First-principles data

chalcopyrite CuGaS2 [I-42d], on the r2SCAN structure
functional: LC-ωPBE
calculated least direct gap: 7.01 eV
measured: band gap 2.43 eV (chalcopyrite, direct)

antifluorite Be2B
functional: DFT-LDA
lattice constant a: 4.506 Å
measured: a = 4.661 Å (fluorite type)